DFT results

compound & space group & theory & remark & total magnetic moment per atom [Bohr magnetons per atom] \\
\hline
SrFeVO5 & C2/c & r²SCAN+U & - & 0.00 \\
double perovskite Bi2FeCrO6 & - & r²SCAN+U & - & 0.20 \\
InOsO4 & P21/c & r2SCAN & - & 0.00 \\
Zr2BiS & R-3m & r2SCAN & - & 0.00 \\
Au3AsSe4 & I-42m & r²SCAN+D4 & - & 0.00 \\
Al2(CN2)3 & R-3c & r²SCAN+rVV10 & - & 0.00 \\
Be3As2 & Ia-3 & r2SCAN & - & 0.00 \\
Hf2SnO5 & P-1 & r²SCAN+rVV10 & - & 0.00 \\
Co2RhSb3 & Pmn2_1 & r²SCAN+rVV10 & the magnetic order is undecided & 0.48 \\
CaSc2GaZrN5 & P3m1 & r2SCAN & - & 0.00 \\
Co3TiS5 & P-3m1 & r²SCAN+rVV10 & the magnetic order is undecided & 0.06 \\
NaSrGeRuO6 & P4/nmm & r2SCAN & - & 0.00 \\
Bi2Mg10Te7 & P21 & r²SCAN+rVV10 & - & 0.00 \\
Li2VN2 & P42/nmc & r2SCAN & the magnetic order is undecided & 0.00 \\
BaCr2SnS5 & C2/m & r2SCAN & - & 0.00 \\
MgNi3Pd4 & P4/mmm & r2SCAN & the magnetic order is undecided & 0.34 \\